First-principles data

Task: estimate the DFT-PBEsol result for InLu3S6 (R-3, #148).
Answer: conduction-band effective mass 0.69 m₀

Task: estimate the DFT (r2SCAN) result for substitutional As on the Sn site (AsSn) (site 2 of 4) in Si6CSn4Ge (P1, #1) (1/12 substitution).
Answer: DOS within ~0.4 eV of EF 0.132 states/eV per atom

Q: What does DFT-PBEsol give for AlNiO4 (Pmmm, #47)?
A: The formation enthalpy is -1.50 eV atom⁻¹.

Q: What does hybrid DFT (HSE06) give for a neutral Te-on-Se antisite defect (TeSe) in a sheet of ZrSeTe (48-atom supercell)?
A: The calculated widest DOS gap near the Fermi level EF is 0.386 eV and the calculated energy gap between occupied and unoccupied states is 0.386 eV.

Task: estimate the DFT-PBEsol result for Nb2Cu3Al (P63/mmc).
Answer: atomic volume 13.8 Å³/atom

Q: What does r²SCAN+rVV10 give for a 2D form of scandium thiophosphate?
A: The CBM depth below vacuum is 4.53 eV.

Q: What does hybrid DFT (HSE06) give for substitutional Si on the As site (SiAs) (site 4 of 4) in Ga6InAs7 (Imm2, #44) (1/14 substitution) (remark: doubtful: it includes the strain energy of another functional's geometry)?
A: The ΔE_sub is 1.88 eV.

Q: What does DFT-PBEsol give for Ti3Zr2Hf2N7 (R3m, #160)?
A: The formation enthalpy is -1.88 eV atom⁻¹.

Task: estimate the DFT-PBEsol result for a (100) slab of Sn2Ru2Mg (P4/mbm, #127) (11.2 Å slab).
Answer: DOS within ~0.2 eV of EF 0.761 states/eV per atom

Task: estimate the HSE06+D3(BJ) result for a neutral vacancy on the S sublattice (VS) (site 5 of 5) in W3TaS5Se3 (Cm, #8) (24-atom simulation cell, with respect to the elemental phases) (remark: doubtful: it includes the strain energy of another functional's geometry).
Answer: energy of formation 4.27 eV

Q: What does WC give for InNi2U2 (P4/mbm, #127)?
A: The DOS within ~0.2 eV of EF is 2.342 states/eV per atom, the spin polarisation of the electronic states near the Fermi level is 68.89 % and the largest atomic spin magnetic moment is 1.062 μB.

Task: estimate the rVV10 result for a 2D form of CoSeBr (Pmmn, #59) (2L) (remark: doubtful).
Answer: spin polarisation of the electronic states near the Fermi level 3.28 %

Q: What does DFT-PBEsol give for NiIrGe2Si2 (R-3m, #166)?
A: The DOS within ~0.4 eV of EF is 0.322 states/eV per atom.

Task: estimate the PET-OMAD-S (machine-learned potential) result for In2Ag3La (P63/mmc, #194).
Answer: formation enthalpy -0.27 eV atom⁻¹

Q: What does DFT (r2SCAN) give for Nb3TaAs2P2 (C2, #5)?
A: The formation enthalpy is -0.91 eV atom⁻¹.

Q: What does DFT-PBEsol give for a (100) slab of Ni3PtCr (C2/m, #12) (19.0 Å slab)?
A: The surface energy γ is 2.39 J/m².

Task: estimate the hybrid DFT (HSE06) result for a (110) slab of Cu3PdPt2 (P4/mmm, #123) (5.8 Å slab).
Answer: DOS within ~0.2 eV of EF 0.352 states/eV per atom

Q: What does DFT-PBEsol give for NiZrHf2 (P4/mmm, #123)?
A: The C13 is 100.0 GPa, the C33 is 163.7 GPa, the C44 is 67.30 GPa, the Poisson's ratio νH in the Hill approximation is 0.312, the isotropic aggregate VP is 4.199 km/s and the polycrystalline transverse sound velocity is 2.196 km/s.

Task: estimate the DFT-PBEsol result for a (001) slab of Pd4P (I41/a, #88) (11.1 Å slab).
Answer: WF 4.60 eV

Task: estimate the r²SCAN+SOC result for ZnCaSrN2 (I4mm, #107) (remark: doubtful).
Answer: directionally averaged hole effective mass (harmonic mean) 0.836 m₀

Task: estimate the HSEsol result for PbRuLaSi (P21/m, #11).
Answer: DOS within ~0.4 eV of EF 0.295 states/eV per atom

Q: What does TM give for a neutral Hf-on-Ni antisite in HfZrNi4 (F-43m) (24-atom cell)?
A: The DOS within ~0.4 eV of EF is 0.886 states/eV per atom.

Task: estimate the DFT (LDA) result for substitutional P on the Se site (PSe) (next to 1 Ba, 3 Sn and 2 Sr) in Sn2SrBaSe4 (P2/m, #10) (1/16 substitution) (remark: doubtful: it includes the strain energy of another functional's geometry).
Answer: ΔE_sub 2.11 eV

Task: estimate the DFT (r2SCAN) result for substitutional Co on the Si site (CoSi) (site 5 of 5) in Sn6Si5C (Cm, #8) (1/15 substitution).
Answer: unit-cell parameter a 15.25 Å, lattice parameter b 3.987 Å, cell length c 10.06 Å, mean dopant–neighbour distance over the 4 closest atoms 2.369 Å and atomic volume change ΔΩ/Ω0 -1.729 %

Task: estimate the r²SCAN+D3(BJ)-ATM result for a 2D form of Sn4ZrS10 (C2/m, #12) (layer number N = 1).
Answer: CBM depth below vacuum 5.67 eV

Q: What does CAM-B3LYP give for mercury tungstate (C2/c, #15)?
A: The calculated widest DOS gap near the Fermi level EF is 6.809 eV and the calculated energy gap between occupied and unoccupied states is 6.809 eV.

Task: estimate the DFT (r2SCAN) result for PtRh2ScB (P2/m, #10).
Answer: unit-cell parameter a 4.123 Å, lattice parameter b 4.127 Å and cell length c 4.127 Å

Task: estimate the DFT-PBEsol result for WCdSe4 (Pnc2, #30).
Answer: atomic volume 22.6 Å³/atom

Q: What does HSE12 give for a neutral Sn-on-Te antisite defect (SnTe) (5-fold site) in Sn2PbCs2Te4 (C2/m, #12) (27-atom supercell)?
A: The calculated widest DOS gap near the Fermi level EF is 0.471 eV, the calculated energy gap between occupied and unoccupied states is 0.471 eV, the net spin magnetization integrated over the cell is 2 μB and the largest atomic spin magnetic moment is 0.519 μB.

Task: estimate the r²SCAN+D3(BJ) result for a neutral vacancy on the S sublattice (VS) (site 3 of 3) in Mo2S3Te (P2/m, #10) (24-atom simulation cell, with respect to the elemental phases).
Answer: energy of formation 3.34 eV

Task: estimate the HISS result for a film with its surfaces parallel to the (010) planes of Al5P3As2 (slab thickness ca. 8 Å, Miller indices {110} referred to the underlying cubic lattice).
Answer: CBM depth below vacuum 4.18 eV

Q: What does HSE12 give for a (110) slab of Al2Ga2InN5 (I4mm, #107) (4.3 Å slab) (remark: doubtful: it includes the strain energy of another functional's geometry)?
A: The surface energy γ is 1.00 J/m².